Computed values

r2SCAN+rVV10 gives K3TbCl6 in No. 14 an electron effective mass of 14.00 mₑ.
r2SCAN predicts that Ac6OsO12 in R-3 has an electron effective mass of 15.00 mₑ.
r2SCAN predicts that potassium orthonitrate in No. 62 has an electron effective mass of 0.59 mₑ.
r2SCAN+rVV10 predicts that Rb2MnCr2Se6 in C2/m has an electron effective mass of 1.00 mₑ.
r2SCAN+rVV10 predicts that Ba6Ge2NH in P21/c has an electron effective mass of 0.74 mₑ.
r2SCAN+rVV10 gives cesium tetrachlorocuprate in No. 62 an electron effective mass of 6.20 mₑ.
r2SCAN predicts that Ba3In2(AsO4)4 in No. 14 has an electron effective mass of 0.43 mₑ.
r2SCAN+rVV10 gives CsGaTe2 in No. 15 an electron effective mass of 0.46 mₑ.
r2SCAN gives ScNb3S6 in No. 182 an electron effective mass of 0.95 mₑ.
r2SCAN+U+rVV10 gives CuMnBr3 in No. 11 an electron effective mass of 0.35 mₑ.
r2SCAN gives Tl2UF8 in I4/mmm an electron effective mass of 35.00 mₑ.
r2SCAN gives InTa2F11 in No. 72 an electron effective mass of 4.10 mₑ.
r2SCAN+rVV10 predicts that C22H24O16Pr2 in P-1 has an electron effective mass of 12.00 mₑ.
r2SCAN+U+rVV10 predicts that Tl2VBr2Cl4 in No. 71 has an electron effective mass of 3.20 mₑ.
r2SCAN predicts that ordered Na1.5Li0.5Se in No. 115 has an electron effective mass of 0.28 mₑ.
r2SCAN predicts that AlAsTe in No. 198 has an electron effective mass of 0.30 mₑ.